With r²SCAN, we obtain for FeSbS (space group P2₁/c, monoclinic) (300 K) a lattice thermal conductivity of 17 W/m-K, an isotopically pure lattice thermal conductivity of 17 W/m-K, a lattice thermal conductivity κ_L for 100 nm grains of 7.4 W/m-K, a lattice component of thermal diffusivity of 7.5 mm²/s, a C_V of 2.21 MJ/(m³ K) and a heat-capacity-weighted anharmonic linewidth (% of frequency) of 0.42. With r²SCAN, we obtain for Ba₂CuO₂Se (space group P4/mmm, tetragonal) (300 K) a lattice thermal conductivity of 4.1 W/m-K, an isotopically pure lattice thermal conductivity of 4.2 W/m-K, a lattice thermal conductivity κ_L for 100 nm grains of 3.2 W/m-K, a lattice component of thermal diffusivity of 2.2 mm²/s, a C_V of 1.89 MJ/(m³ K) and a heat-capacity-weighted anharmonic linewidth (% of frequency) of 2.8. Calculations on AgGeTeO₆ (space group C2/c, monoclinic) (300 K) with r²SCAN yield a κ_L,a of 12 W/m-K, a lattice thermal conductivity along [010] of 13 W/m-K and a c-axis lattice thermal conductivity of 4.5 W/m-K. Calculations on Cs2Se (space group Pnma) (at 300 K) with r²SCAN+rVV10 yield a κ_L,a of 0.38 W/m-K, a lattice thermal conductivity along [010] of 0.41 W/m-K and a c-axis lattice thermal conductivity of 0.46 W/m-K. Calculations on Cs₃Ac₃ThSe₈ (space group R3̄m, rhombohedral) (300 K) with r²SCAN+rVV10 yield a lattice thermal conductivity of 1.2 W/m-K, an isotopically pure lattice thermal conductivity of 1.2 W/m-K, a lattice thermal conductivity κ_L for 100 nm grains of 0.91 W/m-K, a lattice component of thermal diffusivity of 1.2 mm²/s, a C_V of 1.02 MJ/(m³ K) and a heat-capacity-weighted anharmonic linewidth (% of frequency) of 1.8. Calculations on RhSF (space group P3m1) (at 300 K) with r²SCAN+rVV10 yield a κ_L,a of 53 W/m-K, a lattice thermal conductivity along [010] of 53 W/m-K and a c-axis lattice thermal conductivity of 3.5 W/m-K. Calculations on SrZrSi₃O₉ (space group P6̄c2, hexagonal) (600 K) with r²SCAN yield a lattice thermal conductivity of 1.9 W/m-K, an isotopically pure lattice thermal conductivity of 1.9 W/m-K, a lattice thermal conductivity κ_L for 100 nm grains of 1.7 W/m-K, a lattice component of thermal diffusivity of 0.73 mm²/s, a C_V of 2.63 MJ/(m³ K) and a heat-capacity-weighted anharmonic linewidth (% of frequency) of 3.8. Calculations on Ca₂ZnMoO₆ (space group P2₁/c, monoclinic) (300 K) with r²SCAN yield a lattice thermal conductivity of 3.3 W/m-K, an isotopically pure lattice thermal conductivity of 3.3 W/m-K, a lattice thermal conductivity κ_L for 100 nm grains of 2.7 W/m-K, a lattice component of thermal diffusivity of 1.2 mm²/s, a C_V of 2.83 MJ/(m³ K) and a heat-capacity-weighted anharmonic linewidth (% of frequency) of 3.4.